Simulation summary

| Formula | Space group | Case | Functional | Remark | Result | experiment |
|---|---|---|---|---|---|---|
| InGaBAlSb$_4$ | Pm | - | PBEsol | - | bulk modulus 55 GPa | - |
| potassium cadmium thorium telluride K$_2$CdThTe$_4$ | P2/m | - | DSH | - | theoretical smallest direct gap 2.015 eV | - |
| Ge3S2Se | Immm | - | PBEsol | - | lowest zone-centre optic mode frequency (negative when imaginary) -100.2 cm-1 | - |
| InGa3N4 | R3m | - | GFN1-xTB (tight binding) | - | volume per atom 13.9 Å3/atom | - |
| cesium rubidium sulfide Cs$_3$RbS$_2$ | P$\bar{4}$m2 | - | PBEsol | - | bulk modulus 16 GPa | - |
| MnGa | P213 | - | optB86b-vdW | - | magnetic moment per atom 1.39 μ_B/atom | - |
| Al$_3$P$_2$As | P3m1 | - | LDA+SOC | - | effective mass of electrons 0.32 mₑ | - |
| intermetallic Pt$_2$PdAl | P4/mbm | - | SevenNet-0 (machine-learned potential) | doubtful: it relaxed to a cell whose proportions differ from the given one's by over 8% | second-order elastic constant C$_{44}$ 60.08 GPa; Poisson's ratio (Hill) 0.394; aggregate compressional wave velocity V$_P$ 4.093 km s⁻¹; speed of sound (shear waves, polycrystal) 1.714 km s⁻¹; Debye temperature (elastic) 233.6 K | - |
| sodium indium gallium telluride Na$_2$InGaTe$_4$ | I$\bar{4}$2m | - | HISS | - | effective mass of electrons 0.17 mₑ | - |
| thallium iridium telluride TlIrTe$_2$ | P$\bar{3}$m1 | in the KIrTe$_2$ lattice | HSE06 | - | lowest zone-centre optic mode frequency (negative when imaginary) 32.08 cm-1 | - |
| AlInBP$_3$ | Cm | - | r2SCAN | - | theoretical bandgap 0.87 eV | - |
| InCu$_2$BTe$_3$Se | P1 | - | r²SCAN+SOC | doubtful: it includes the strain energy of another functional's geometry | E$_{form}$ -0.14 eV/atom | - |
| Sn$_3$Ge$_3$C$_4$ | R3m | - | r2SCAN | without LO-TO splitting | top zone-centre optical mode 905 cm-1 | - |
| copper tin bromide Cu$_2$SnBr$_6$ | R$\bar{3}$ | 8 GPa | LDA | - | lowest zone-centre optic mode frequency (negative when imaginary) 57.02 cm-1 | - |
| YNaAs$_2$O$_7$ | C2 | +1% strain applied along the [100] axis | r2SCAN | doubtful: two programs disagree under PBEsol | shortest As nearest-neighbour distance 1.662 angstrom | - |
| YTiPt | P4/nmm | - | r2SCAN | - | ρ × λ parallel to the c axis 15.00 10⁻¹⁶ Ω m² | - |
| Ga$_3$InP$_2$As$_2$ | R3m | +2.25% [0001]/[1$\bar{1}$00] shear strain | HSE06 | - | lowest zone-centre optic mode frequency (negative when imaginary) 45.68 cm-1 | - |
| tin selenide (SnSe) | P3m1 | in the SnS lattice | r²SCAN+rVV10 | - | DOS near E$_F$ (about ±0.2 eV) 0.099 states/eV per atom | - |
| barium tin telluride BaSnTe | P$\bar{6}$m2 | - | HSE06 | doubtful: it includes the strain energy of another functional's geometry | E$_{form}$ -0.76 eV/atom | - |
| ZrPtNi4 | F-43m | - | PBEsol | without LO-TO splitting | top zone-centre optical mode 387 cm-1 | - |
| lead tin zinc sulfide PbSn$_2$ZnS$_4$ | Cm | - | HSE06 | - | theoretical smallest direct gap 1.831 eV; directional harmonic mean hole mass ⟨1/m$_h$*⟩⁻¹ 0.621 mₑ; arithmetic mean of the Voigt and Reuss shear moduli 14.52 GPa; Hill-averaged Young's modulus 36.66 GPa; Poisson's ratio (Hill) 0.263; aggregate compressional wave velocity V$_P$ 2.962 km s⁻¹ | - |
| FeCaSrBaO$_6$ | F$\bar{4}$3m | - | PBEsol | - | E$_{form}$ -2.23 eV/atom | - |
| In$_5$NP$_2$As$_2$ | R3m | -2.4% equibiaxial strain in (0001), other strain components zero | MACE-MPA-0 (machine-learned potential) | - | lowest zone-centre optic mode frequency (negative when imaginary) 31.05 cm-1 | - |
| BaPt3Cu2 | P6/mmm | - | LDA | without LO-TO splitting | top zone-centre optical mode 261 cm-1 | - |
| intermetallic TaGa$_2$Al | I$\bar{4}$m2 | - | HSE06 | without LO-TO splitting | top zone-centre optical mode 298 cm-1 | - |
| TiV$_2$SiC$_4$ | P3m1 | - | LAK | - | theoretical bandgap 0.00 eV | - |
| Mo4TeSSe6 | Cm | - | rVV10 | - | theoretical bandgap 0.71 eV | - |
| Ba$_2$SeTe | P4/mmm | - | LDA+SOC | doubtful: it includes the strain energy of another functional's geometry | E$_{form}$ -1.89 eV/atom | - |
| Ba$_4$SeTe$_3$ | Pmmm | 3 GPa | HSE06 | - | theoretical smallest direct gap 2.205 eV | - |
| Ga$_2$BSb$_3$ | Imm2 | - | PET-MAD-S 1.6 (machine-learned potential) | - | lowest zone-centre optic mode frequency (negative when imaginary) 69.71 cm-1; directionally averaged lattice thermal conductivity κ$_L$ at 300 K 35.86 W/m·K; κ$_l$,avg (300 K, no isotope scattering) 36.67 W/m·K | - |
| hexagonal yttrium disilicide | - | +3.6% [1$\bar{1}$00] uniaxial strain, lateral dimensions fixed | HSE06 | - | theoretical bandgap 0.00 eV | unstrained YSi2 (phase not stated): band gap = 0 eV (metallic, no gap) |
| PtPd2Al | Fmmm | - | r²SCAN+SOC | - | DOS near E$_F$ (about ±0.4 eV) 0.531 states/eV per atom | - |